ωB97M-V//ωB97X-D3(BJ) predicts that the gas-phase dissociation RhCl2(OH)⁺ → RhCl(OH)⁺ + Cl (remark: not checked against measurements) has a fragmentation energy at 0 K of 2.10 eV.
HSE06 on r2SCAN geometries predicts that a Zn atom (bonded to 3 O and 1 H; to 4 O without the defect; 1.88 Å from the defect) at an O vacancy holding one H (charge +1; as H on metal; the missing O was bonded to 1 Ga and 3 Zn; nearest metals Ga at 1.7 Å, Zn at 2.0 Å, Zn at 2.3 Å, Zn at 2.6 Å and Ga at 3.8 Å) in low-density a-InGaZnO$_{4}$ (ρ = 4.75 g/cm³) (remark: such values missed their lab check; a learned potential made the glass) has a C_Q (e²qQ/h) of ⁶⁷Zn of 27.7 MHz.
rev-vdW-DF2 gives one Co atom on free-standing monolayer 1H-NbS2 with one S vacancy in the upper face (where it lands from above) a QTAIM charge of Co of 0.09 e, a m$_{Hirshfeld}$(Co) of 1.76 μB, a total magnetic moment of 2.07 μB, a nearest-neighbour Co–S distance of 2.31 Å and a nearest-neighbour Co–Nb distance of 2.54 Å.
r2SCAN molecular dynamics gives one impact of a neutral 15 eV Ar atom on adsorbate-free buckled-dimer Si(100)-p(2×2) surface (incident along the normal, aimed at a point 0.1 Å from the middle of the widest gap between the top atoms, on a line that passes 2.00 Å from Si 1.4 Å below the top and 0.10 Å from Si 2.7 Å below the top, slab at 0 K, depths below the host's highest atom, negative above it) (remark: one trajectory, not a mean) a net potential-energy increase ΔE$_{p}$ after 1.3 fs of -0.02 eV, a net potential-energy increase ΔE$_{p}$ after 8.9 fs of 0.04 eV, a net potential-energy increase ΔE$_{p}$ after 16.6 fs of 0.36 eV, a net potential-energy increase ΔE$_{p}$ after 24.4 fs of 1.48 eV, a net potential-energy increase ΔE$_{p}$ after 32.8 fs of 4.65 eV and a net potential-energy increase ΔE$_{p}$ after 46.5 fs of 9.28 eV.
optB88-vdW//r2SCAN+rVV10 gives (cyclopentadienyl)tris(dimethylamido)hafnium adsorbed on a full inhibitor layer of butyltrihydroxysilane (bound by Si(nBu)(OH)3 + H* → SiC4H11O2* + H2O; 2.8 per nm²), less one molecule per cell, on a-SiO$_{2}$ with a surface OH coverage of 4.1 per nm² (1.45 nm² cell) (remark: not checked against measurements; a better pose may have been missed; one patch of a glass that a learned potential made; the slab has a lower form) an adsorption energy for molecular (undissociated) adsorption, negative if favourable of -1.21 eV.
harmonic transition-state theory on optB88-vdW//rev-vdW-DF2 gives the Si$_{3}$H$_{8}$* ⟶ SiH$_{3}$SiHSiH$_{3}$* + H* dissociation on the mixed Ru/Si-terminated (110) facet of RuSi (CsCl type) (remark: the same calculation in rev-vdW-DF2 missed its lab check on barriers; an adsorbate has partly split; the surface itself rearranges; it probably has a faster way to split) a log10 of the forward rate constant in s⁻¹ at 200 °C of 6.2, a log10 of the forward rate constant in s⁻¹ at 300 °C of 7.2 and a log10 of the forward rate constant in s⁻¹ at 400 °C of 8.0.
a collision-limit estimate on CCSD(T)//PBE0-D3(BJ) predicts that the gas-phase reaction InF → In + F (remark: not checked against measurements; spin-orbit coupling is treated only roughly) has a log10 of the upper-bound first-order rate constant (s⁻¹) in the high-pressure limit at 200 °C of -42.0, a log10 of the upper-bound first-order rate constant (s⁻¹) in the high-pressure limit at 300 °C of -32.0 and a log10 of the upper-bound first-order rate constant (s⁻¹) in the high-pressure limit at 400 °C of -25.0.
r2SCAN ΔSCF predicts that a Zn atom (neighbours O at 1.93, 1.95, 1.95 and 2.05 Å; nearest metal Zn at 2.78 Å) in amorphous oxide with a metal composition of In:Ga:Zn = 2:1:2 (defect-free, quenched sample 4) (remark: not checked against measurements; a learned potential made the glass) has an E$_{B}$(Zn 2p) − ⟨E$_{B}$(Zn 2p, defect-free film)⟩ of 0.09 eV.
ωB97M-V//ωB97X-D3(BJ) gives dissociative electron attachment to gas-phase ZnH(NiPr$_{2}$) yielding H⁻ and Zn(NiPr$_{2}$) (remark: not checked against measurements) a thermochemical reaction threshold ΔE(0 K) of 2.78 eV.
ωB97M-V//r2SCAN+rVV10 predicts that WCl$_{6}$ on hydroxylated monoclinic HfO$_{2}$(-111) with 2.3 terminal and 2.3 bridging OH per nm² (coverage 0.76 per nm², reacted: split into WCl5 (on Hf and O) and Cl (on Hf), 1 W-Cl bond opened) (remark: not checked against measurements; other products may be lower) has a reactive chemisorption energy, gas-phase reference (negative = exothermic) of -3.48 eV.
RPBE + Boltzmann transport predicts that Li$_{2}$PdAl (F-43m) (remark: the same calculation in r2SCAN missed its lab check) has a phonon-limited electrical resistivity at 295 K of 7.97 μΩ-cm, a phonon-limited electrical resistivity at 373 K of 10.4 μΩ-cm and a phonon-limited electrical resistivity at 673 K of 19.4 μΩ-cm.
r2SCAN (VASP) predicts that Ca substituting for Ga at an intrinsic stacking fault (ISF) on (111) in GaP (F-43m) (charge -1) has a QTAIM charge of Ca in the site adjacent to the fault plane of 1.4 e, a minimum Ca–P separation for the site nearest the fault plane of 2.667 Å, a Ca off-site displacement (site nearest the fault plane) of 0.10 Å, a net atomic charge of Ca from Bader analysis, far from the fault of 1.4 e, a minimum Ca–P distance far from the fault plane of 2.657 Å and a Ca off-site displacement (far from the fault plane) of 0.04 Å.
optB88-vdW//rev-vdW-DF2 gives CH$_{3}$O on (010)-oriented ScSi with a mixed Sc/Si terminating layer (crystal axes chosen so that c < a < b) (remark: the same calculation in rev-vdW-DF2 missed its lab check) a formation energy referenced to gas-phase CH$_{4}$, H$_{2}$O and H$_{2}$ of -0.84 eV.
transition-state theory on rev-vdW-DF2//r2SCAN+rVV10 predicts that the reaction O-H* + MoO2Cl2 → O-MoO2Cl* + HCl at a full inhibitor layer of acetic acid (bound by AcOH + OH* → C2H3O2* + H2O; 3.9 per nm²), less one molecule per cell, on a-Ta$_{2}$O$_{5}$ with a surface OH coverage of 4.7 per nm² (1.27 nm² cell, gas at 10 Pa) (remark: not checked against measurements; from a constrained structure, not a true saddle; one patch of a glass that a learned potential made; other bonds change too; the slab has a lower form; with estimated vibrations) has a log10(r$_{net}$ / s⁻¹) per site at 250 °C, competing reactions neglected of 0.1, a log10(r$_{net}$ / s⁻¹) per site at 400 °C, competing reactions neglected of -0.3 and a log10(r$_{net}$ / s⁻¹) per site at 550 °C, competing reactions neglected of -0.5.
ωB97M-V/SMD//B3LYP-D4 with 12 explicit outer waters gives [FeF(OH)(H$_{2}$O)$_{4}$]+ in aqueous media (octahedral, sextet) a Σq_IAO(outer H2O) of 0.44 e.
r2SCAN-D4/SMD//B3LYP-D4 gives the aqueous cleavage of the Si-O bond of Si(OH)3-OH by HF with H3PO4 (3 further explicit waters, etchant at 1 mol/L, its parts already together, associative path) (remark: this method missed its lab check; in ωB97M-V/SMD it lies below a neighboring minimum, so is no barrier from that side) a relative Gibbs energy of TS2 (hydrogen transfer, 25 °C, separated reactants as zero) of 14.3 kJ/mol.
r2SCAN-D4//ωB97X-D3(BJ) predicts that gaseous tfac (name: the neutral radical of the trifluoroacetylacetonato ligand) (remark: this method's mean absolute error is over its lab check's limit) has an adiabatic electron affinity E$_{ea}$ of 3.43 eV.
PBEsol on HSE06 geometries gives the Vac$_{\mathrm{N}}$-Fe$_{\mathrm{Ga}}$ complex in GaN (charge +3, spin 5/2, about C3v symmetry, nucleus: Ga with 4 N at 1.93 to 1.97 Å, 3.29 Å from the atom with the most spin, mean of 6 alike) (remark: the sign means little, as η is near 1) a ⁶⁹Ga nuclear quadrupole coupling eQV_zz/h of 8.58 MHz.
DFT-r2SCAN predicts that an O atom (bonded to 1 Ga and 2 Zn; 2.98 Å from the defect) at interstitial H (charge +1; as a hydroxyl; nearest metals Zn at 2.3 Å, Zn at 2.4 Å, Zn at 2.5 Å, Zn at 2.7 Å and Zn at 3.0 Å) in amorphous Ga-Zn-O with Ga:Zn = 1:5 (remark: not checked against measurements; a learned potential made the glass; without the cell's charged background, about 0.2 eV higher per unit of positive charge; with the core hole its sign may differ) has an initial-state chemical shift of the O 1s binding energy from its mean in the defect-free film of -0.14 eV and an initial-state O 1s core-level binding energy shift relative to the same atom in the defect-free structure of 0.08 eV.
DFT-r2SCAN predicts that Ce-substituted Pca2₁ ZrO$_{2}$, 6.25% of cation sites ((111) film at +2% biaxial strain, one quasi-random Zr30Ce2O64 cell) (remark: not checked against measurements) has a mean static dielectric constant at fixed strain of 30.5, an ε$_{zz}$^S (static, z along the film normal) of 29.6, an orientationally averaged ε$_{∞}$ of 5.15, a static relative permittivity ε$_{r}$ along the long axis a at constant strain of 23.7, a static dielectric constant along b at fixed strain of 33.0 and a κ along the polar axis c (static, fixed strain) of 34.9.
ωB97M-V//PBE0-D3(BJ) gives the gas-phase reaction Se(OMe)2 → Se(OMe) + OMe (remark: not checked against measurements) a bond dissociation enthalpy at 298 K of 233.7 kJ/mol, a reaction Gibbs energy, Δ$_{r}$G, at T = 298 K and p = 1 bar of 183 kJ/mol, a reaction Gibbs energy, Δ$_{r}$G, at T = 500 K and p = 1 bar of 147 kJ/mol and a reaction Gibbs energy, Δ$_{r}$G, at T = 700 K and p = 1 bar of 113 kJ/mol.
DFT-r2SCAN gives the N$_{\mathrm{O}}$-Ga$_{\mathrm{Hf}}$ complex in ordered Hf$_{0.5}$Zr$_{0.5}$O$_{2}$ (Pc) (polar orthorhombic phase, Hf and Zr in alternate (001) planes, charge -2, on the O site with 2 Hf at 2.12 to 2.24 Å and 2 Zr at 2.15 to 2.26 Å) (remark: such values missed their lab check) an O 1s XPS binding energy shift from the pristine host (initial-state approximation, one atom 3.0 Å away from the defect center) of -0.20 eV, an O 1s XPS binding energy shift from the pristine host (initial-state approximation, one atom 3.3 Å away from the defect center) of -0.21 eV, an O 1s XPS binding energy shift from the pristine host (initial-state approximation, one atom 3.4 Å away from the defect center) of -0.36 eV, an O 1s XPS binding energy shift from the pristine host (initial-state approximation, one atom 3.5 Å away from the defect center) of -0.30 eV and an O 1s XPS binding energy shift from the pristine host (initial-state approximation, one atom 3.6 Å away from the defect center) of -0.30 eV.
PBE0-D3(BJ)/SMD//B3LYP-D4 gives the aqueous cleavage of the Si-N bond of Si(NH2)F2-NH2 (a cluster model of silicon nitride) by acid hydrolysis with H3O⁺ (3 further explicit waters, etchant at 1 mol/L, an alternative to the lowest path found, associative path) (remark: this method missed its lab check; rough, as a constrained structure stands in for a saddle; ωB97M-V's Si-N barriers are far below those from measured etch rates) a ΔG‡ at 25 °C (maximum rise in G from the reactants or any prior minimum) of 66.8 kJ/mol.
DFT-r2SCAN gives amorphous indium zinc oxide (In:Zn = 1:5 in atomic ratio) with interstitial hydrogen (charge 0, with H bonded to Zn at 1.69 Å, Zn at 1.73 Å, and 2.31 Å from the nearest O) (remark: a learned potential made the glass) a Bader atomic charge of H of -0.27 e.